First-principles data

compound; space group; case; theory; result
Al1 Se3 Si1; P-31m; temperature: 300; r2SCAN+D4; "highest directional κL at 300 K (r2SCAN+vdW) 10.9 W/mK; lattice thermal conductivity anisotropy κ_max/κ_min at 300 K (dispersion-corrected r2SCAN) 8.1; mean κ_lat at 300 K with no phonon–isotope scattering (r2SCAN phonon BTE) 7.91 W/mK; mean phonon Γ/ω (r2SCAN+vdW, 300 K) 1.9 %; four-phonon contribution to the total scattering rate of heat-carrying phonons at 300 K (BTE, r2SCAN) 4 %; Λ50 at 300 K (phonon BTE, r2SCAN) 55.2 nm"
Br1 I1 Zr1; P21/m; temperature: 300; r2SCAN+rVV10; "highest directional κL at 300 K (r2SCAN+vdW) 9.0 W/mK; smallest eigenvalue of the κL tensor at 300 K (r2SCAN-BTE) 0.59 W/mK; lattice thermal conductivity anisotropy κ_max/κ_min at 300 K (dispersion-corrected r2SCAN) 15.2; mean κ_lat at 300 K with no phonon–isotope scattering (r2SCAN phonon BTE) 5.03 W/mK; mean phonon Γ/ω (r2SCAN+vdW, 300 K) 1.1 %; ratio of coherence conductivity κc to total lattice thermal conductivity κL at 300 K (BTE with the r2SCAN functional) 1 %"
I1 Ir1 Te1; C2/m; temperature: 300; r2SCAN+rVV10; "highest directional κL at 300 K (r2SCAN+vdW) 16.6 W/mK; lattice thermal conductivity anisotropy κ_max/κ_min at 300 K (dispersion-corrected r2SCAN) 13.1; mean κ_lat at 300 K with no phonon–isotope scattering (r2SCAN phonon BTE) 10.31 W/mK; mean phonon Γ/ω (r2SCAN+vdW, 300 K) 0.5 %; four-phonon contribution to the total scattering rate of heat-carrying phonons at 300 K (BTE, r2SCAN) 5 %; Λ50 at 300 K (phonon BTE, r2SCAN) 57.6 nm"
Br1 O1 Y1; R-3m; temperature: 300; r2SCAN+rVV10; "highest directional κL at 300 K (r2SCAN+vdW) 15.5 W/mK; mean κ_lat at 300 K with no phonon–isotope scattering (r2SCAN phonon BTE) 10.98 W/mK; four-phonon contribution to the total scattering rate of heat-carrying phonons at 300 K (BTE, r2SCAN) 5 %; Λ50 at 300 K (phonon BTE, r2SCAN) 58.1 nm"